First-principles data

When a Si dangling bond (backed by two Si and one Ge, a centre of the Pb family) with added SH near the interface of SiO2 on strained Si0.75Ge0.25(001), lattice-matched in-plane to Si (0.9 angstroms inside the Si0.75Ge0.25 from interface 1) is calculated with HISS (remark: one site in one model; shallow levels aren't counted; a lower structure may be missing; its depth differs with its charge), the defect charge q stable over the whole Si0.75Ge0.25 bandgap is 0.00 e.